Computed values

compound; symmetry; system; method; remark; E − E(Imma) [meV atom⁻¹]
YAlSe3; P63/mmc; -; PW91; doubtful: it includes the strain energy of another functional's geometry; -61.16
BaSnO3; Imma; Pnma symmetry before optimization; rigid-ion Morse (force field); -; 0.00
rutile-type SiO2; -; -; DFT (LDA); doubtful: it includes the strain energy of another functional's geometry; -192.7
orthorhombic BaPbO3; -; initial symmetry C2/m; DFT (r2SCAN); doubtful: it includes the strain energy of another functional's geometry; -0.01
LaAlO3; I4/mcm; -; DFT-PBEsol; -; 0.24
cubic SrSnO3; -; -; DFT-PBE; -; 42.23
Sr2PbO4-type Cd2SnO4; -; -; r2SCAN+rVV10; doubtful: it includes the strain energy of another functional's geometry; -43.45